DFT results

orthorhombic Y3BiO4Se2 [No. 38], -0.5% (010) biaxial strain by PET-MAD-S 1.6 (machine-learned potential) → average volume per atom 18 Å^3/atom